{"formula": "near-interface V_Ga, fully strained (pseudomorphic) Al₀.₅Ga₀.₅N on GaN(0001)", "case": "6.2 Å deep in GaN from interface 1, the Ga-polar (0001) face of GaN in contact with Al₀.₅Ga₀.₅N, 4-fold N coordinated", "xc": "HSE", "remark": "one site in one model; this method missed its lab check", "vertical charge transition level above the GaN VBM (charge -2 → -3) [eV]": 2.93, "Franck-Condon shift in the final state of the -2 → -3 charge transition [eV]": 0.69, "vertical charge transition level above the GaN VBM (charge -3 → -2) [eV]": 1.70, "Franck-Condon shift in the final state of the -3 → -2 charge transition [eV]": 0.53, "ΔQ (-2/-3) [amu^½ Å]": 1.8}